{"compound": "hcp Zn", "system": "-1.2% (0001) biaxial strain", "method": "PBEsol+D3(BJ)", "mean carrier speed at the Fermi energy [10⁵ m/s]": 14.22, "free-carrier plasma energy averaged over all directions [eV]": 9.411, "in-plane Drude plasma frequency [eV]": 8.330, "Drude ħω_p (c-axis component) [eV]": 11.27, "(ρλ)_avg over directions [10⁻¹⁶ Ω m²]": 8.937, "product of resistivity and electron mean free path in the ab plane [10⁻¹⁶ Ω m²]": 10.91, "expt.": "unstrained Zn (P63/mmc): plasma energy = 10.01 eV, plasma energy = 10 eV"}
{"compound": "hcp Re", "space_group": "P63/mmc", "system": "+2.4% biaxial strain in the (0001) plane", "method": "DFT-r2SCAN", "remark": "doubtful", "mean carrier speed at the Fermi energy [10⁵ m/s]": 4.543}
{"compound": "B2 IrAl", "space_group": "Pm-3m", "method": "DFT-PBE", "mean carrier speed at the Fermi energy [10⁵ m/s]": 4.606, "free-carrier plasma energy averaged over all directions [eV]": 4.355, "(ρλ)_avg over directions [10⁻¹⁶ Ω m²]": 23.26}
{"compound": "B2 CuPd", "method": "optB86b-vdW", "mean carrier speed at the Fermi energy [10⁵ m/s]": 3.849, "free-carrier plasma energy averaged over all directions [eV]": 5.822, "(ρλ)_avg over directions [10⁻¹⁶ Ω m²]": 9.404}